Simulation summary

formula	space group	case	experimental value	theory	remark	result
rhombohedral Cd2SSe	R-3m	-	-	DFT (PBE)	doubtful: it includes the strain energy of another functional's geometry	formation energy -0.46 eV per atom
cubic Ba2ZrPbO6	Fm-3m	-	-	revTPSS	without LO-TO splitting	highest zone-center phonon 750 cm⁻¹
K2PdBr3Cl	Amm2	-	-	SevenNet-l3i5 (machine-learned potential)	-	formation energy -1.31 eV per atom
CoRhNiAl3	P4mm	-	-	DFT (PBEsol)	-	resistivity times mean free path, ρλ (in the basal plane) 11.61 10⁻¹⁶ Ω m²; resistivity times mean free path, ρλ (along c) 14.09 10⁻¹⁶ Ω m²
tetragonal Ba2FeNbO6	P4/mmm	-	-	MACE-MPA-0 (machine-learned potential)	-	shear modulus (Hill average) 77.56 GPa; Young's modulus (Hill average) 196.0 GPa; elastic constant C11 257.1 GPa; elastic constant C12 92.03 GPa; elastic constant C13 92.93 GPa; elastic constant C33 187.1 GPa
Cr2GaC MAX phase	P6_3/mmc	[1-100] axis strained uniaxially by +3%	unstrained Cr2GaC (Cr2AlC type, P63/mmc): band gap 0 eV (a metal, no gap)	DFT (PBEsol)	-	calculated band gap 0.00 eV
LaYAl2O6	R32	-0.75% biaxial strain in the (10-10) plane	-	DFT (PBE)	-	lattice constant c 12.91 Å; density 5.866 g/cm³; mean distance to the nearest neighbour 1.994 Å; shortest distance from La to its first shell of neighbours 2.395 Å; longest distance from La to its first shell of neighbours 2.413 Å; strain normal to the (10-10) plane 0.490 %
monoclinic PdCo3Ge2Si2	Pm	-	-	DFT (PBE)	-	density 7.535 g/cm³; mean distance to the nearest neighbour 2.329 Å; lattice constant a 5.372 Å; lattice constant b 3.236 Å; lattice constant c 6.144 Å; β of the conventional cell 90.78 °
monoclinic Sn3GeSi2N8	Pm	biaxial ε_∥ = +1%, (001) plane	-	DFT (PBE)	-	volume 14.2 Å³ per atom
monoclinic Mg5ZnO6	C2/m	-	-	DFT (PBE)	-	volume 9.7 Å³ per atom
rhombohedral Pb4SSe2Te	R3m	(0001)-plane biaxial strain: +1%, cell clamped out of plane	-	DFT (PBE)	-	calculated smallest direct gap 0.613 eV
GeSi2N4	Pm	-	-	DFT (PBE)	-	hole mass (harmonic mean over directions) 1.213 m_e